Computed values

Within LAK on r2SCAN geometries, an O atom (bonded to 1 In and 3 Zn; 2.57 Å from the defect) at an O vacancy (charge +2; the missing O was bonded to 2 In, 1 Ga and 1 Zn; nearest metals Zn at 2.3 Å, Ga at 2.3 Å, In at 2.4 Å, In at 2.4 Å and Zn at 3.7 Å) in InGaZnO$_4$ (amorphous, quench rate = 3 K/ps) (remark: such values missed their lab check; a learned potential made the glass) is found to have a ¹⁷O quadrupole coupling constant (C_Q) of 3.31 MHz.
Within LAK on r2SCAN geometries, an O atom (bonded to 1 In and 2 Ga at 1.83 to 2.15 Å) in amorphous indium-gallium oxide (2:1 In:Ga) (melt-quench model no. 5, without defects) (remark: such values missed their lab check; a learned potential made the glass; the sign means little, as η is near 1) is found to have a ¹⁷O quadrupole coupling constant (C_Q) of -3.97 MHz.
Within HSE06 on r2SCAN geometries, an O atom (bonded to 1 In, 1 Ga and 1 Zn; 2.66 Å from the defect) at an O vacancy (charge 0; the missing O was bonded to 2 In, 1 Ga and 1 Zn; nearest metals In at 1.7 Å, In at 1.9 Å, Zn at 2.6 Å, Ga at 3.2 Å and Ga at 3.3 Å) in In-Ga-Zn oxide (amorphous, 5:1:3 metal atomic ratio) (remark: such values missed their lab check; a learned potential made the glass) is found to have a ¹⁷O quadrupole coupling constant (C_Q) of 5.53 MHz.
An O atom (bonded to 2 Ga and 2 Zn; 3.23 Å from the defect) at an O vacancy holding one H (charge -1; as H on metal; the missing O was bonded to 4 Zn; nearest metals Zn at 1.6 Å, Zn at 1.7 Å, Zn at 1.7 Å, Zn at 2.2 Å and Zn at 3.5 Å) in amorphous Ga-Zn oxide (Ga:Zn = 1:5) was studied in LAK on r2SCAN geometries (remark: such values missed their lab check; a learned potential made the glass; metals trap two of the electrons, and in HSE06 such forms are almost never as stable as charge +1), where its ¹⁷O quadrupole coupling constant (C_Q) equals 2.32 MHz.